PBEsol run on W diffusion along the coincidence interface of Mo(110) with Ta-terminated WC-type TaN(0001), matched at 15:14 surface cells, rotated by 0.4°, TaN strained by 1.4% and -0.7% (remark: the same calculation in r2SCAN missed its lab check; an idealized interface) finished: migration barrier of the W_Mo–V_Mo complex in the [-111] direction = 1.75 eV, migration barrier of the W_Mo–V_Mo complex in the [1-12] direction = 1.43 eV